CdFe2Se4 (I-4, no. 82)
functional: DFT (r2SCAN)
formation energy: -0.5 eV/atom

Lu7Ir2Te2 (Imm2)
functional: DFT (PBE)
theoretical band gap: 0.0 eV

Mn2O9V2 (C2/m, no. 12)
functional: DFT (r2SCAN)
volume: 15 Å³/atom

In(OH)F2 (Cc)
functional: r2SCAN+rVV10
magnetic moment: 0.0 μB/atom

Cd2FeO4 (C2/c, no. 15)
functional: r2SCAN+U
volume: 13 Å³/atom

FeTiI4 (P-3m1)
functional: r2SCAN+U+rVV10
volume: 33 Å³/atom

Ba2Cu2La2O10SiZn (Fmm2, no. 42)
functional: hybrid DFT (HSE06)
theoretical band gap: 2.9 eV

potassium tetrafluoromanganate(III) (P21/c, no. 14)
functional: DFT (PBE)
volume: 16 Å³/atom

Bi2GeO5 (Cmc21, no. 36)
functional: r2SCAN+rVV10
shear modulus: 47 GPa
Young's modulus: 117 GPa

AlGdSi2 (P-3m1, no. 164)
functional: DFT (r2SCAN)
formation energy: -0.5 eV/atom

Sr2Ni2GeP (Pnma)
functional: r2SCAN+rVV10
volume: 21 Å³/atom

B3GeNa (Cm, no. 8)
functional: DFT (r2SCAN)
density: 3.43 g/cm³
cohesive energy: 4.81 eV/atom

chalcopyrite cadmium tin phosphide
functional: DFT (r2SCAN)
density: 4.77 g/cm³
energy above competing phases: -27 meV/atom
cohesive energy: 2.95 eV/atom
experiment: density 4.86 g/cm³ (chalcopyrite, from lattice constants)

NaReO4 (I41/amd)
functional: r2SCAN+rVV10
volume: 15 Å³/atom

Cl2CrI (C2/m, no. 12)
functional: r2SCAN+U+rVV10
density: 3.92 g/cm³
energy above competing phases: 10 meV/atom

LiN6Na2O2Sc (Cm, no. 8)
functional: r2SCANh
volume: 12 Å³/atom